Calculated properties

## Zn2InGa4 (Immm)
r2SCAN meta-GGA results
EFG V_zz (Zn): -4.82 ×10²¹ V/m²
electric field gradient asymmetry η at the zinc nucleus: 0.08
unsigned quadrupole coupling constant (QCC) of Zn: 14.2 MHz
maximum zinc nuclear quadrupole resonance (NQR) frequency: 4.26 MHz
EFG V_zz (In): 3.39 ×10²¹ V/m²
electric field gradient asymmetry η at the indium nucleus: 0.88